formula	symmetry	system	functional	remark	Fermi contact term for ⁶⁹Ga [MHz]	dipolar hyperfine coupling T(⁶⁹Ga) (A∥ = A_iso + 2T) [MHz]
zinc-blende GaP	F-43m	Si on Ga's site next to Si on Ga's site, charge +1, spin 1/2, about C2v symmetry, nucleus: Ga with 4 P at 2.35 to 2.37 Å, 7.66 Å from the atom with the most spin, mean of 2 alike	r2SCAN on HSE06 geometries	rough, as it's sensitive to the k-mesh; the isotropic part lacks core polarization; in a test radical the isotropic part was over 25% off the all-electron value	89.5	2.76
GaN	-	nearest-neighbor Zn_Ga–Mg_Ga pair, charge -1, spin 1/2, about C1 symmetry, nucleus: Ga with 4 N at 1.92 to 1.96 Å, 3.64 Å from the atom with the most spin	hybrid DFT (HSE06)	the isotropic part lacks core polarization	-22.2	0.46
theta-Al2O3	-	nearest-neighbor Mg_Al–Ga_Al pair, charge 0, spin 1/2, on the Al site with 4 O at a mean 1.77 Å and the Al site with 6 O at a mean 1.93 Å, about C1 symmetry, nucleus: Ga with 4 O at 1.82 to 1.84 Å, part of the defect, 4.23 Å from the atom with the most spin	hybrid DFT (HSE06)	HSE06, which gave the structure, may spread the hole too far; the isotropic part lacks core polarization	-3.21	0.23
GaAs	-	nearest-neighbor Vac_As–C_As pair, charge +1, spin 1/2, about Cs symmetry, nucleus: Ga with 3 As at 2.41 Å, 4.27 Å from the atom with the most spin, mean of 2 alike	hybrid DFT (HSE06)	this charge is never the stable one; the isotropic part lacks core polarization	30.2	18.8
monoclinic Ga2O3	-	nearest-neighbor Mg_Ga–Cl_O pair, charge +1, spin 1/2, on the O site with 3 Ga at a mean 1.91 Å and the Ga site with 6 O at a mean 2.00 Å, about C1 symmetry, nucleus: Ga with 6 O at 1.93 to 2.09 Å, 2.09 Å from the atom with the most spin	r2SCAN on HSE06 geometries	the isotropic part lacks core polarization; in a test radical the isotropic part was over 25% off the all-electron value	-42.7	-0.65
rutile GeO2	-	Ga_Ge, charge 0, spin 1/2, about Cs symmetry, nucleus: Ga with 6 O at 1.88 to 2.06 Å, part of the defect, 2.06 Å from the atom with the most spin	PBEsol on HSE06 geometries	the isotropic part lacks core polarization	-28.7	-0.32